{"formula": "CsCuO2", "sg": "Cmcm, #63", "xc": "Boltzmann equation in r²SCAN", "r2SCAN BTE coherent share of κ_lat at 300 K [%]": 5.67, "anisotropy factor κ_lat(max)/κ_lat(min) at T = 300 K from the BTE with the r2SCAN meta-GGA": 11.16, "minimum over directions of the r2SCAN lattice thermal conductivity (LTC) at 300 K [W/(m·K)]": 1.04, "⟨Γ/ω⟩ (phonon BTE, r2SCAN, 300 K) [%]": 4.15, "orientation-averaged phonon thermal conductivity at 300 K from r²SCAN Boltzmann transport calculations [W/(m·K)]": 4.62}
{"formula": "Ag2GeSeS2", "sg": "Cc", "xc": "DFT (r2SCAN)", "rigidity modulus [GPa]": 13, "elastic modulus [GPa]": 35}